V4FeRu5 in P4/mmm by DFT-r2SCAN → iron electric field gradient (Vzz) 0.37 ×10²¹ V/m², Fe-site field-gradient asymmetry parameter 0.00
Y5ZrAg4 in P4/mmm by DFT-r2SCAN → zirconium electric field gradient (Vzz) 3.46 ×10²¹ V/m², Zr-site field-gradient asymmetry parameter 0.00, magnitude of CQ(Zr) 14.7 MHz, highest Zr NQR frequency 4.42 MHz
Ag2MgF4 in Cmmm by DFT-r2SCAN → silver electric field gradient (Vzz) -7.87 ×10²¹ V/m², Ag-site field-gradient asymmetry parameter 0.09, magnesium electric field gradient (Vzz) 1.10 ×10²¹ V/m², Mg-site field-gradient asymmetry parameter 0.53, magnitude of CQ(Mg) 5.31 MHz, highest Mg NQR frequency 1.52 MHz
MnTi3O8 in P63mc by r2SCAN+U → manganese electric field gradient (Vzz) -0.91 ×10²¹ V/m², Mn-site field-gradient asymmetry parameter 0.00, magnitude of CQ(Mn) 7.28 MHz, highest Mn NQR frequency 2.18 MHz, titanium electric field gradient (Vzz) 3.58 ×10²¹ V/m², Ti-site field-gradient asymmetry parameter 0.53
Li2SrHfCl8 in P-1 by r2SCAN+rVV10 → lithium electric field gradient (Vzz) 0.093 ×10²¹ V/m², Li-site field-gradient asymmetry parameter 0.35, magnitude of CQ(Li) 0.090 MHz, highest Li NQR frequency 0.046 MHz, strontium electric field gradient (Vzz) 6.64 ×10²¹ V/m², Sr-site field-gradient asymmetry parameter 0.82
PuMgCsF6 in Imma, orthorhombic by r2SCAN+U → cesium electric field gradient (Vzz) -5.97 ×10²¹ V/m², Cs-site field-gradient asymmetry parameter 0.66, magnitude of CQ(Cs) 0.495 MHz, highest Cs NQR frequency 0.101 MHz, magnesium electric field gradient (Vzz) 1.45 ×10²¹ V/m², Mg-site field-gradient asymmetry parameter 0.40
IrCaLiH6 in F-43m, cubic by DFT-r2SCAN → lithium electric field gradient (Vzz) 0.00 ×10²¹ V/m², calcium electric field gradient (Vzz) 0.00 ×10²¹ V/m², iridium electric field gradient (Vzz) 0.00 ×10²¹ V/m², hydrogen electric field gradient (Vzz) 1.17 ×10²¹ V/m², H-site field-gradient asymmetry parameter 0.21, magnitude of CQ(H) 0.081 MHz
BaRhBiSb in P4/nmm by r2SCAN+rVV10 → bismuth electric field gradient (Vzz) -102 ×10²¹ V/m², Bi-site field-gradient asymmetry parameter 0.00, magnitude of CQ(Bi) 1041 MHz, highest Bi NQR frequency 174 MHz, antimony electric field gradient (Vzz) -2.32 ×10²¹ V/m², Sb-site field-gradient asymmetry parameter 0.00
VHfSr2O6 in C2/m, monoclinic by r2SCAN+U → strontium electric field gradient (Vzz) -2.79 ×10²¹ V/m², Sr-site field-gradient asymmetry parameter 0.67, magnitude of CQ(Sr) 20.6 MHz, highest Sr NQR frequency 3.30 MHz, hafnium electric field gradient (Vzz) 8.64 ×10²¹ V/m², Hf-site field-gradient asymmetry parameter 0.24
Al2Zr3N in P4_132, cubic by DFT-r2SCAN → zirconium electric field gradient (Vzz) -9.16 ×10²¹ V/m², Zr-site field-gradient asymmetry parameter 0.88, magnitude of CQ(Zr) 39.0 MHz, highest Zr NQR frequency 10.5 MHz, aluminum electric field gradient (Vzz) -1.75 ×10²¹ V/m², Al-site field-gradient asymmetry parameter 0.00
Nb6LuCl18 in R-3, rhombohedral by r2SCAN+rVV10 → lutetium electric field gradient (Vzz) -1.53 ×10²¹ V/m², Lu-site field-gradient asymmetry parameter 0.00, magnitude of CQ(Lu) 129 MHz, highest Lu NQR frequency 27.6 MHz, niobium electric field gradient (Vzz) -6.83 ×10²¹ V/m², Nb-site field-gradient asymmetry parameter 0.02
double perovskite ReYSr2O6 by DFT-r2SCAN → strontium electric field gradient (Vzz) -3.86 ×10²¹ V/m², Sr-site field-gradient asymmetry parameter 0.66, magnitude of CQ(Sr) 28.5 MHz, highest Sr NQR frequency 4.58 MHz, yttrium electric field gradient (Vzz) -4.38 ×10²¹ V/m², Y-site field-gradient asymmetry parameter 0.32
NaReF8 in P4/nmm by DFT-r2SCAN → sodium electric field gradient (Vzz) 0.29 ×10²¹ V/m², Na-site field-gradient asymmetry parameter 0.00, magnitude of CQ(Na) 0.725 MHz, highest Na NQR frequency 0.363 MHz, rhenium electric field gradient (Vzz) 22.6 ×10²¹ V/m², Re-site field-gradient asymmetry parameter 0.00
Al2AuIr2CrTi2 in P-4m2, tetragonal by DFT-r2SCAN → titanium electric field gradient (Vzz) -0.36 ×10²¹ V/m², Ti-site field-gradient asymmetry parameter 0.24, magnitude of CQ(Ti) 2.15 MHz, highest Ti NQR frequency 0.457 MHz, chromium electric field gradient (Vzz) 0.62 ×10²¹ V/m², Cr-site field-gradient asymmetry parameter 0.00
Ta2Ba4O9 in C2/c, monoclinic by DFT-r2SCAN → tantalum electric field gradient (Vzz) 18.1 ×10²¹ V/m², Ta-site field-gradient asymmetry parameter 0.88, magnitude of CQ(Ta) 1387 MHz, highest Ta NQR frequency 272 MHz
GaIr2BaAs in I4mm, tetragonal by DFT-r2SCAN → barium electric field gradient (Vzz) -13.6 ×10²¹ V/m², Ba-site field-gradient asymmetry parameter 0.00, magnitude of CQ(Ba) 77.3 MHz, highest Ba NQR frequency 38.7 MHz, gallium electric field gradient (Vzz) 5.76 ×10²¹ V/m², Ga-site field-gradient asymmetry parameter 0.00
SnAu8Sb2 in P-1, triclinic by DFT-r2SCAN → tin electric field gradient (Vzz) 10.9 ×10²¹ V/m², Sn-site field-gradient asymmetry parameter 0.63, antimony electric field gradient (Vzz) -2.61 ×10²¹ V/m², Sb-site field-gradient asymmetry parameter 0.48, magnitude of CQ(Sb) 34.3 MHz, highest Sb NQR frequency 9.87 MHz
FeCsBP3O11 in Pnma, orthorhombic by r2SCAN+U → cesium electric field gradient (Vzz) -5.64 ×10²¹ V/m², Cs-site field-gradient asymmetry parameter 0.94, magnitude of CQ(Cs) 0.468 MHz, highest Cs NQR frequency 0.091 MHz, iron electric field gradient (Vzz) 2.35 ×10²¹ V/m², Fe-site field-gradient asymmetry parameter 0.23
SrCaCuGe2Si in Fmmm by DFT-r2SCAN → germanium electric field gradient (Vzz) 4.74 ×10²¹ V/m², Ge-site field-gradient asymmetry parameter 0.69, magnitude of CQ(Ge) 22.5 MHz, highest Ge NQR frequency 3.60 MHz, silicon electric field gradient (Vzz) 2.62 ×10²¹ V/m², Si-site field-gradient asymmetry parameter 0.21
Au4Pd5W in P4/mmm, tetragonal by DFT-r2SCAN → tungsten electric field gradient (Vzz) 6.46 ×10²¹ V/m², W-site field-gradient asymmetry parameter 0.00
Ni9Nb2La in R-3m, rhombohedral by DFT-r2SCAN → lanthanum electric field gradient (Vzz) -0.49 ×10²¹ V/m², La-site field-gradient asymmetry parameter 0.00, magnitude of CQ(La) 2.45 MHz, highest La NQR frequency 0.524 MHz, niobium electric field gradient (Vzz) 5.12 ×10²¹ V/m², Nb-site field-gradient asymmetry parameter 0.00
Zn2Ag5Ca in Immm, orthorhombic by DFT-r2SCAN → calcium electric field gradient (Vzz) -2.05 ×10²¹ V/m², Ca-site field-gradient asymmetry parameter 0.35, magnitude of CQ(Ca) 2.02 MHz, highest Ca NQR frequency 0.427 MHz, zinc electric field gradient (Vzz) 2.81 ×10²¹ V/m², Zn-site field-gradient asymmetry parameter 0.77
PdNi2Mg3 in P4/mmm, tetragonal by DFT-r2SCAN → nickel electric field gradient (Vzz) -0.32 ×10²¹ V/m², Ni-site field-gradient asymmetry parameter 0.00, magnitude of CQ(Ni) 1.26 MHz, highest Ni NQR frequency 0.629 MHz, palladium electric field gradient (Vzz) 0.54 ×10²¹ V/m², Pd-site field-gradient asymmetry parameter 0.00
Zr4Cu3SrO12 in Im-3, cubic by r2SCAN+U → strontium electric field gradient (Vzz) 0.00 ×10²¹ V/m², copper electric field gradient (Vzz) -11.1 ×10²¹ V/m², Cu-site field-gradient asymmetry parameter 0.19, magnitude of CQ(Cu) 58.9 MHz, highest Cu NQR frequency 29.6 MHz, zirconium electric field gradient (Vzz) -0.27 ×10²¹ V/m²
Sc2FeGeC in P4/mmm by DFT-r2SCAN → germanium electric field gradient (Vzz) -6.29 ×10²¹ V/m², Ge-site field-gradient asymmetry parameter 0.03, magnitude of CQ(Ge) 29.8 MHz, highest Ge NQR frequency 4.97 MHz, carbon electric field gradient (Vzz) -0.79 ×10²¹ V/m², C-site field-gradient asymmetry parameter 0.17
Rh8Ta in I4/mmm, tetragonal by DFT-r2SCAN → tantalum electric field gradient (Vzz) -1.24 ×10²¹ V/m², Ta-site field-gradient asymmetry parameter 0.00, magnitude of CQ(Ta) 95.0 MHz, highest Ta NQR frequency 20.4 MHz
Sc4Pd2AgGa in R-3m by DFT-r2SCAN → gallium electric field gradient (Vzz) -0.65 ×10²¹ V/m², Ga-site field-gradient asymmetry parameter 0.00, magnitude of CQ(Ga) 2.68 MHz, highest Ga NQR frequency 1.34 MHz
SnBaO3 in P2_1/c, monoclinic by DFT-r2SCAN → barium electric field gradient (Vzz) 8.35 ×10²¹ V/m², Ba-site field-gradient asymmetry parameter 0.91, magnitude of CQ(Ba) 47.7 MHz, highest Ba NQR frequency 26.9 MHz, tin electric field gradient (Vzz) -15.5 ×10²¹ V/m², Sn-site field-gradient asymmetry parameter 0.91
AgGa5Al6 in C2/m by DFT-r2SCAN → silver electric field gradient (Vzz) -2.80 ×10²¹ V/m², Ag-site field-gradient asymmetry parameter 0.07
Ba2PdO2F2 in I4/mmm by DFT-r2SCAN → barium electric field gradient (Vzz) -8.79 ×10²¹ V/m², Ba-site field-gradient asymmetry parameter 0.00, magnitude of CQ(Ba) 50.2 MHz, highest Ba NQR frequency 25.1 MHz, oxygen electric field gradient (Vzz) 16.9 ×10²¹ V/m², O-site field-gradient asymmetry parameter 0.11
Ga2Sc2La2O in I4/mmm, tetragonal by DFT-r2SCAN → oxygen electric field gradient (Vzz) 1.04 ×10²¹ V/m², O-site field-gradient asymmetry parameter 0.00, magnitude of CQ(O) 0.645 MHz, highest O NQR frequency 0.193 MHz
AlAg2Ca in Pnma, orthorhombic by DFT-r2SCAN → aluminum electric field gradient (Vzz) 1.88 ×10²¹ V/m², Al-site field-gradient asymmetry parameter 0.10, magnitude of CQ(Al) 6.65 MHz, highest Al NQR frequency 1.99 MHz